crystal & space group & case & theory & remark & result \\
\hline
elementary step NCCN* → 2CN* on the Ru(10-15) surface & - & - & rev-vdW-DF2 & - & C–C distance at the transition state (breaking bond) 1.78 Å; ν‡ (magnitude of the imaginary frequency, fixed slab) 495 cm⁻¹; q$_{Bader}$(ads) at the TS -1.66 e; ZPE correction to the forward barrier -0.07 eV \\
gas-phase reaction SiCl2(NMe2)2 → SiCl2(NMe2) + NMe2 & - & - & PBE0-D3(BJ) & - & reactant Si-N distance to the leaving group 1.693 Å; overall Wiberg-Mayer bond order between the leaving ligand and the rest of the complex 0.88; relaxed force constant of the bond that breaks 456 N/m; total Bader charge of the departing ligand in the reactant complex -0.75 e; vertical bond dissociation energy, electronic energy only 411 kJ mol⁻¹ \\
Hg$_2$Cd & I4/mmm & crystal structure from r2SCAN & r2SCAN meta-GGA & the lattice has imaginary phonons at 295 K in one or more functionals & ballistic-limit conductance per cross-sectional area, current crossing the (001) plane 0.721 ×10¹⁵ S/m²; ballistic-limit conductance per cross-sectional area, current crossing the (100) plane 0.590 ×10¹⁵ S/m²; ballistic-limit conductance per cross-sectional area, current crossing the (110) plane 0.592 ×10¹⁵ S/m²; ballistic-limit conductance per cross-sectional area, current crossing the (101) plane 0.641 ×10¹⁵ S/m²; ballistic-limit conductance per cross-sectional area, current crossing the (111) plane 0.621 ×10¹⁵ S/m² \\
amorphous-phase InGaZnO$_4$ & - & O atom (neighbours Ga at 1.85 Å (which has 5 O), In at 2.18 Å (6 O), In at 2.27 Å (6 O), In at 2.45 Å (4 O); 2.81 Å from the defect) at interstitial H (charge -1; as H on metal; nearest metals In at 1.8 Å, Zn at 2.0 Å, Ga at 2.9 Å, Ga at 3.0 Å and Ga at 3.2 Å) & HSE06 on r²SCAN geometries & such values missed their lab check; a learned potential made the glass; usually not the lowest form at this charge; includes a lasting rearrangement of the glass & NQCC C_Q for ¹⁷O -3.03 MHz; asymmetry parameter of the nuclear quadrupole interaction 0.45 \\
adlayer of tmeda on Co/Si-terminated CoSi(100) & - & 1.17 nm² cell, tmeda: tetramethylethylenediamine & rev-vdW-DF2 & - & eΦ at an adsorbate coverage of 0.9 per nm² 3.33 eV; adsorbate Bader charge, averaged over the adlayer, at 0.9 adsorbates/nm² 0.11 e; eΦ at an adsorbate coverage of 1.7 per nm² 2.46 eV; adsorbate Bader charge, averaged over the adlayer, at 1.7 adsorbates/nm² 0.00 e; eΦ at an adsorbate coverage of 2.6 per nm² 2.77 eV; adsorbate Bader charge, averaged over the adlayer, at 2.6 adsorbates/nm² 0.02 e \\
the reaction Me-amd* → CH3CNCH3* + CH3N* on Ru/Si-terminated CsCl-type RuSi(110) & - & Me-amd: N,N'-dimethylacetamidinate & optB88-vdW//rev-vdW-DF2 & the same calculation in rev-vdW-DF2 missed its lab check & E$_{TS}$ − E$_{IS}$, with the adsorbed reactant as initial state 1.33 eV \\
4H hexagonal PbSnO3 & - & stress-free & DFT (PBEsol) & not checked against measurements; the 4H hexagonal cell's phonons weren't tested & excess energy over the perovskite form 248.6 meV per formula unit \\
splitting of SiClCH₃* into CH₃* and SiCl* on the NiSi₂(111) surface with silicon as the outermost layer & - & - & harmonic transition-state theory on r²SCAN+rVV10//rev-vdW-DF2 & the same calculation in rev-vdW-DF2 missed its lab check on barriers & base-10 logarithm of the forward reaction rate constant in s⁻¹ at 200 °C -1.2; base-10 logarithm of the forward reaction rate constant in s⁻¹ at 300 °C 1.1; base-10 logarithm of the forward reaction rate constant in s⁻¹ at 400 °C 2.8; log10 of the site-normalized backward rate constant in s⁻¹ at unit coverages, 300 °C -0.9 \\
wurtzite GaN alloyed with Y at 33.3% of the cation sites & - & film orientation (0001), -1% biaxial strain, single quasi-random Ga$_{32}$Y$_{16}$N$_{48}$ supercell, lowest unconstrained path located for switching 48 formula units & HSE06 on r²SCAN+rVV10 geometries & - & calculated bandgap (at the transition state) 2.90 eV \\
trigonal LiNbO$_3$ & - & Ta interstitial & r2SCAN meta-GGA & the guest may have taken a host atom's site & net atomic charge of Ta from Bader analysis, defect charge state +5 3.03 e \\
CH3 adsorbed on Si-terminated TiSi(210) (axes b < c < a) & - & - & optB88-vdW//rev-vdW-DF2 & the same calculation in rev-vdW-DF2 missed its lab check & energy of adsorption (negative = exothermic) -1.98 eV; formation energy w.r.t. CH$_4$(g) + H$_2$(g) 0.43 eV \\
bare Pt(111) & - & HfCl4 adsorbed on a full inhibitor layer of butanethiol (bound by BuSH → C4H9S* + ½ H2; 5.4 per nm²), 1.67 nm² cell & r²SCAN+rVV10 & not checked against measurements & ΔE$_{ads}$ for the molecularly adsorbed state (negative = stable) -0.39 eV \\